Computed values

Q: What does r2SCAN+rVV10 give for a (211)-oriented cubic Sc<sub>2</sub>AgTl surface (#225)?
A: The specific surface energy is 1.4 J m-2.

Q: What does r²SCAN give for the (111) facet of cubic Ni<sub>3</sub>Si (trinickel silicide) (#223) (spin-paired calculation)?
A: The specific surface energy is 1.5 J m-2.

Task: estimate the Meep, on r2SCAN result for ZnNb3Se6 (P6322).
Answer: WGP extinction ratio at 365 nm 18.4 dB and wire-grid polarizer transmittance at 365 nm 71 %

Q: What does r²SCAN give for rhombohedral Cu<sub>2</sub>Ni<sub>3</sub>Se<sub>8</sub> (#166)?
A: The average volume per atom is 19 Å3/atom.